Calculated properties

Compound  Case  Functional  Remark  Sb-Si bond length (min) [Å]  Maximum Sb–Si bond length [Å]  d(Sb–In) [Å]  Perpendicular height above the outermost heavy atom of the adsorbate-free substrate [Å]
α-cristobalite SiO2(101) with 4.9 single silanols per nm²  Sb atom (in C6H18ClInSbSi2; bonded to 2 Si and In) of the adsorbed product of the step O-InCl2* + Sb(SiMe3)3 → O-InCl(Sb(SiMe3)2)* + SiMe3Cl (earlier: InCl3 monomer binds at O-H and loses Cl as HCl), coverage 0.61 per nm²  r2SCAN+rVV10  the product may have lower forms  2.59  2.62  2.72  2.4